First-principles data

formula  theory  remark  defect segregation energy, E_seg, from the TiN bulk to the boundary (negative for attraction) [eV]
diffusion of the interstitial Cu along the Σ3 (112)[1-10] symmetric tilt grain boundary in rock-salt TiN  RPBE  not checked against measurements  -5.76